[r2SCAN] trigonal CuTe2Y (space group P3m1): high-frequency relative permittivity = 10.59, lowest optical phonon frequency ω_opt(Γ) = 69 cm^-1, ω_max(Γ) with LO–TO splitting = 201 cm^-1
[r2SCAN] rhombohedral As2Au3Cs3 (space group R-3m): high-frequency relative permittivity = 6.83
[r2SCAN] rhombohedral Al3AsO6 (space group R-3): high-frequency relative permittivity = 3.18
[r2SCAN] monoclinic FGaO4S (space group Cm): high-frequency relative permittivity = 2.49